2H-PbI2 in P-3m1, -3.6% biaxial strain in the (0001) plane by MS2 -> orientationally averaged effective hole mass (harmonic average) 0.604 m_0
Ba2YBiO6 in Fm-3m, at the lattice parameters of Ba2YNbO6 by HSE06@PBE -> computed lowest direct bandgap 4.565 eV
TaNbAl6 in P4/mmm by PBE (remark: doubtful: it includes the strain energy of another functional's geometry) -> E_form -0.37 eV/atom
Pb2GeSe3 in P3m1, P3m1 ordering, 17% unlike pairs by PBEsol (remark: doubtful: the gap is so narrow that the bands may be crossed or inverted) -> computed energy gap 0.04 eV